Calculated properties

intermetallic NiPtAuZn in P4/mmm, nonmagnetic calculation / GGA-PBEsol / density of states within about 0.4 eV of the Fermi level 0.935 states/eV per atom / energy relative to the ferromagnetic start 0.99 meV per Ni atom
WSi2 in Pnma, +1.6% biaxial strain in the (001) plane / HSE / density of states within about 0.4 eV of the Fermi level 0.066 states/eV per atom / energy relative to the unstrained cell 10.16 meV/atom / mean in-plane stress, positive in tension 7.050 GPa
C10H6Br2AgAt4N2 in P-1, at p = 1 GPa / MS1 (remark: doubtful: the average over energy may be far from the value at the Fermi level itself, and can even change the other way) / density of states within about 0.4 eV of the Fermi level 0.128 states/eV per atom
Ta4MoSi3 (tantalum molybdenum silicide) in I4/mcm / r²SCAN / density of states within about 0.4 eV of the Fermi level 0.518 states/eV per atom
Sc5Sb3S in P63/mcm / r²SCAN / density of states within about 0.4 eV of the Fermi level 0.680 states/eV per atom
Ti2TaNbCo4Al4 in Cm, -1.5% biaxial strain in the (001) plane / r²SCAN / density of states within about 0.4 eV of the Fermi level 0.557 states/eV per atom / energy relative to the unstrained cell 5.648 meV/atom / mean in-plane stress, positive in tension -4.403 GPa
intermetallic CoPt3 in C2/m, spin spiral with a rotation angle of 90° / GGA-PBEsol / density of states within about 0.4 eV of the Fermi level 1.521 states/eV per atom / largest spin moment on one atom 1.727 μB / energy relative to the parallel start 224.9 meV per Co atom; vs measured: CoPt3 (Cu3Au type, Pm-3m): ordered moment = 1.64 μB (for Co, atomically ordered)
intermetallic CoNi8CuSn2 in P3m1 / mBEEF / density of states within about 0.4 eV of the Fermi level 0.763 states/eV per atom / spin polarisation near the Fermi level -38.42 % / largest spin moment on one atom 2.080 μB
Sn7Ge4Pb in P3m1 / r²SCAN / density of states within about 0.4 eV of the Fermi level 0.085 states/eV per atom
CGe8Si3 in P3m1 / HSE / density of states within about 0.4 eV of the Fermi level 0.051 states/eV per atom
intermetallic Sc3Nb3Rh4In6 in Amm2 / r²SCAN / density of states within about 0.4 eV of the Fermi level 0.533 states/eV per atom
Sc2Rh4SnGe (scandium rhodium tin germanide) in P4/nmm / HSE (remark: doubtful) / density of states within about 0.4 eV of the Fermi level 0.209 states/eV per atom
Ga7N5P2 in R3m / optPBE-vdW / density of states within about 0.4 eV of the Fermi level 0.059 states/eV per atom
Pd2La8Se2S3O in C2/m, at p = 4.5 GPa / optB88-vdW / density of states within about 0.4 eV of the Fermi level 0.599 states/eV per atom
Sc8Mn3SnN2 (scandium manganese tin nitride) in Amm2 / HSE / density of states within about 0.4 eV of the Fermi level 0.515 states/eV per atom / spin polarisation near the Fermi level -4.57 % / largest spin moment on one atom 4.423 μB
intermetallic VAu3 in Pm-3m, parallel spin alignment / HSE / density of states within about 0.4 eV of the Fermi level 0.387 states/eV per atom / spin polarisation near the Fermi level 4.82 % / largest spin moment on one atom 2.648 μB
Ti2P (titanium phosphide) in Pnma, in the unit cell of V2P / r²SCAN / density of states within about 0.4 eV of the Fermi level 0.647 states/eV per atom
Al2CoPt2MnTi2 in C222, P-4m2 configuration / r²SCAN / density of states within about 0.4 eV of the Fermi level 0.331 states/eV per atom / spin polarisation near the Fermi level 23.16 % / largest spin moment on one atom 1.666 μB
C26H12Br4FeO2S12 in C2/c, under biaxial strain of +2% in the (001) plane, other dimensions fixed / rVV10 / density of states within about 0.4 eV of the Fermi level 0.111 states/eV per atom / spin polarisation near the Fermi level -39.72 % / largest spin moment on one atom 3.659 μB / energy relative to the unstrained cell 1.163 meV/atom / mean in-plane stress, positive in tension 0.580 GPa
CuV3O8 (copper vanadium oxide) in C2/m, +1% equibiaxial strain in (010) / TASK / density of states within about 0.4 eV of the Fermi level 0.315 states/eV per atom / spin polarisation near the Fermi level 31.56 % / largest spin moment on one atom 0.819 μB
La4GePTe2 in P2/m / HSE / density of states within about 0.4 eV of the Fermi level 0.283 states/eV per atom
intermetallic V8CrW3 in C2/m / OFR2 / density of states within about 0.4 eV of the Fermi level 1.176 states/eV per atom
CoPt4Ni3Si4 (cobalt platinum nickel silicide) in Pm / BEEF-vdW / density of states within about 0.4 eV of the Fermi level 0.308 states/eV per atom
intermetallic W3MoCu2Al10 in P4/mmm, -0.5% equibiaxial strain in (001) / HSE (remark: doubtful: the average over energy may be far from the value at the Fermi level itself, and can even change the other way) / density of states within about 0.4 eV of the Fermi level 0.076 states/eV per atom